r2SCAN+rVV10 gives InMe3 adsorbed on GaN(10-10), with one OH on each top Ga and one H on each top N (coverage 1.01 per nm², intact) (remark: at best metastable, as a reacted form is lower in r2SCAN+rVV10) a shortest interfacial In-O bond, adsorbate In to substrate O of 2.30 Å and a largest change in In–C bond distance upon adsorption of 0.041 Å.